Calculated properties

[HSE06] C24H10F10Hg [No. 2]: theoretical smallest direct gap = 4.22 eV, theoretical Eg (with SOC) = 4.16 eV, theoretical min. direct gap (incl. SOC) = 4.20 eV
[r2SCAN] GaRhGe2 [No. 63]: shear modulus μ = 55.7 GPa, Young's modulus of elasticity = 145 GPa, Poisson's ratio σ = 0.30, ρ = 8.01 g/cm^3, bulk modulus −V(∂P/∂V) = 121 GPa, universal anisotropy factor AU = 0.41
[r2SCAN] RuCoMg2La6 [No. 225]: absorptive part of the interband relative permittivity at 0.5 eV = 76, absorptive part of the interband relative permittivity at 0.75 eV = 50, absorptive part of the interband relative permittivity at 1 eV = 40, absorptive part of the interband relative permittivity at 1.25 eV = 23, absorptive part of the interband relative permittivity at 1.5 eV = 18, absorptive part of the interband relative permittivity at 2 eV = 14
[r2SCAN] RhLa4Ge3 [No. 25]: magnetic moment = 0.10 Bohr magnetons per atom
[r2SCAN] AuAgCa2 [No. 26]: 4d-projected electron count per Ag site in the occupied bands = 9.9, DOS-weighted average of E − EF over occupied Ag 4d states = -5.20 eV, 5d-projected electron count per Au site in the occupied bands = 9.9, DOS-weighted average of E − EF over occupied Au 5d states = -4.74 eV
[r²SCAN+rVV10] NpSc2Cs3Te6 [No. 12]: magnitude of the Np spin magnetic moment with spin-orbit coupling = 3.68 μ_B
[r²SCAN+rVV10 shifted to the HSE06 gap] TmBr2F [Immm]: long-wavelength refractive index = 1.78, electronic part of the relative permittivity (εel) = 3.17, n at 589 nm = 1.81, long-wavelength birefringence = 0.213, double refraction for 589 nm light = 0.236, Abbe no. = 34
[r²SCAN+rVV10] KCeCuTe3 [Cmcm]: K-site Vzz = 0.32 ×10²¹ V/m², asymmetry parameter of the electric field gradient at K = 0.21, abs(CQ) for K = 0.470 MHz, max. NQR freq. (K) = 0.236 MHz, Cu-site Vzz = -0.22 ×10²¹ V/m², asymmetry parameter of the electric field gradient at Cu = 0.58